compound  space group  theory  result
Zr2CN  R-3m  DFT (r2SCAN)  calculated density 6.87 g cm⁻³; formation energy ΔE_cp relative to the most competing phases 32 meV per atom; cohesive energy per atom 7.44 eV atom⁻¹; total DOS at the Fermi energy 0.25 per eV per atom
(0001)-oriented rhombohedral NiGeO₃ surface  R3̄, No. 148  r²SCAN+U  ionization energy 5.76 eV
rhombohedral ZrTi₄N₂  R3̄m, No. 166  DFT (r2SCAN)  calculated density 5.29 g cm⁻³; formation energy ΔE_cp relative to the most competing phases 102 meV per atom; cohesive energy per atom 6.01 eV atom⁻¹; total DOS at the Fermi energy 0.93 per eV per atom
tetragonal PbTe₃  P4/mmm, No. 123  r²SCAN+rVV10  average volume per atom 33.1 Å³/atom